Compound  Space group  experiment  Functional  Calculated band gap [eV]
cesium hexafluorostannate(IV)  Fm-3m  -  PBE  5.57
WS2  P63/mmc  WS2 (phase not stated): band gap 1.35 eV (indirect, n-type)  PBE  1.63
CdZnS2  Pmc21  -  DD-RSH-CAM with spin-orbit coupling  3.25
Pd3Ge  I-4  -  r2SCAN  0.00
Cu2CeRbF8  I422  -  r2SCAN+U  0.09
K2TeI4  P4/mmm  -  r2SCAN  1.04
vanadium(III) iodide  Fddd  VI3 (phase not stated): band gap 0.6 eV (bulk)  r2SCAN+rVV10  0.40
TaAgLu2O6  R3  -  r2SCANh  4.23
SnLiN  P63mc  -  HSE06  1.39
Ga4PdMn  P4/nbm  -  r2SCAN  0.00
HfCaN2  P63/mmc  -  HSE06  1.68
Mo2MgBaO8  P-3m1  -  HSE06  5.87
thorium(IV) selenite  C2/c  -  G0W0 with spin-orbit coupling  6.88
Ti2ON  I41/amd  -  r2SCAN  0.00
CdI2-type MgBr2  P-3m1  band gap 8.2 eV  HSE06  5.49
InV5C4  R-3m  -  r2SCAN  0.00
TaIrTe4  C2/m  -  HSE06+D3  0.00
IrSeBr  C2/m  -  HSE06  1.78
FeMn2Cl6  Pnnm  -  HSE06  3.91
Ga2CdSiAs4  I-42m  -  r2SCAN+rVV10  0.86
LuPb3  Pm-3m  -  r2SCAN  0.00
Lu3SeSF5  R3m  -  r2SCAN  2.95
RuCeLi  Pnma  -  r2SCAN  0.00
tetragonal strontium zirconium oxide  -  -  HSE06  5.22